PBEsol predicts that Ir5 Ni2 Rh1 Zr8 (#8) has an average distance from the Ni site to its 11 nearest neighbors of 2.839 Å.